Calculated properties

With r²SCAN+rVV10, we obtain for 2H-MoSe2:Ti (P63/mmc, [Ti] = 6.7×10²⁰ cm⁻³, 4.17% of Mo sites) (bulk layered compound, periodically repeated neutral dopant, undoped r2SCAN+rVV10 lattice parameters, site symmetry -6m2) (remark: not checked against measurements) a mean NN distance d_NN of Ti of 2.536 angstrom, a distance of Ti from the ideal lattice position of 0.00 angstrom and a mean bond distance between the atom to be replaced and its first neighbours in the perfect host crystal of 2.530 angstrom.